{"compound": "I1 P1 Zn1", "space_group": "Cmcm, #63", "method": "DFT (LDA)", "remark": "without LO-TO splitting", "highest phonon wavenumber at q = 0 (without LO–TO splitting) [cm^-1]": 381}
{"compound": "VPt", "space_group": "P4/mmm", "system": "+1% uniaxial strain along [001]", "method": "r2SCAN-L", "DOS within ~0.2 eV of EF [states/eV per atom]": 0.723, "average electron speed at the Fermi level [10⁵ m/s]": 4.415, "E_strain [meV/atom]": 1.488, "longitudinal stress in uniaxial tension (+) or compression (−) [GPa]": 3.455}